DFT results

Formula  Case  Theory  Remark  Result
amorphous In-Ga-Zn oxide (In:Ga:Zn = 3:2:1)  102 O atoms, defect-free, quenched sample 4  HSE06 on r2SCAN geometries  such values missed their lab check; a learned potential made the glass  mean size of the quadrupole coupling C_Q of ¹⁷O (over all) 3.89 MHz; mean size of the quadrupole coupling C_Q of ¹⁷O (over the 46 bonded to 3 metals) 5.01 MHz; mean size of the quadrupole coupling C_Q of ¹⁷O (over the 55 bonded to 4 metals) 2.97 MHz
a-In–Ga–Zn–O with cation ratio In:Ga:Zn = 2:1:2  91 O atoms, sample 7, generated by quenching, no defect introduced  DFT (r2SCAN)  such values missed their lab check; a learned potential made the glass  mean size of the quadrupole coupling C_Q of ¹⁷O (over all) 3.23 MHz; mean size of the quadrupole coupling C_Q of ¹⁷O (over the 31 bonded to 3 metals) 4.49 MHz; mean size of the quadrupole coupling C_Q of ¹⁷O (over the 60 bonded to 4 metals) 2.58 MHz
a-In–Ga–Zn–O with cation ratio In:Ga:Zn = 1:1:4  pristine structure  r2SCAN with semicore states  such values missed their lab check; a learned potential made the glass  mean size of the quadrupole coupling C_Q of ¹⁷O (mean over 6 quenched samples) 3.07 MHz; mean size of the quadrupole coupling C_Q of ¹⁷O (lowest of 6 quenched samples) 2.96 MHz; mean size of the quadrupole coupling C_Q of ¹⁷O (highest of 6 quenched samples) 3.19 MHz; scatter (1σ) of the mean size of the quadrupole coupling C_Q of ¹⁷O (over 6 quenched samples) 0.08 MHz; mean size of the quadrupole coupling C_Q of ⁶⁷Zn (mean over 6 quenched samples) 20.9 MHz; mean size of the quadrupole coupling C_Q of ⁶⁷Zn (lowest of 6 quenched samples) 18.8 MHz
amorphous gallium zinc oxide with an atomic Ga:Zn ratio of 1:2  84 O atoms, sample 4, generated by quenching, no defect introduced  DFT (r2SCAN)  such values missed their lab check; a learned potential made the glass  mean size of the quadrupole coupling C_Q of ¹⁷O (over all) 3.61 MHz; mean size of the quadrupole coupling C_Q of ¹⁷O (over the 39 bonded to 3 metals) 4.75 MHz; mean size of the quadrupole coupling C_Q of ¹⁷O (over the 45 bonded to 4 metals) 2.62 MHz
amorphous gallium zinc oxide with an atomic Ga:Zn ratio of 1:5  78 O atoms, sample 7, generated by quenching, no defect introduced  HSE06 on r2SCAN geometries  such values missed their lab check; a learned potential made the glass  mean size of the quadrupole coupling C_Q of ¹⁷O (over all) 3.17 MHz; mean size of the quadrupole coupling C_Q of ¹⁷O (over the 23 bonded to 3 metals) 4.47 MHz; mean size of the quadrupole coupling C_Q of ¹⁷O (over the 52 bonded to 4 metals) 2.62 MHz; mean size of the quadrupole coupling C_Q of ¹⁷O (over the 3 bonded to 5 metals) 2.72 MHz